Task: estimate the rev-vdW-DF2 result for ScB3N4 [Pmm2].
Answer: volume 10.6 Å³/atom

Q: What does DFT (PBEsol) give for BaSr2Nb3O9 [P4/mmm] (-2.25% biaxial strain in the (001) plane)?
A: The lattice constant a is 3.949 Å, the lattice constant c is 12.29 Å, the density is 6.371 g/cm³, the mean distance to the nearest neighbour is 2.153 Å, the shortest distance from Sr to its first shell of neighbours is 2.792 Å and the longest distance from Sr to its first shell of neighbours is 2.836 Å.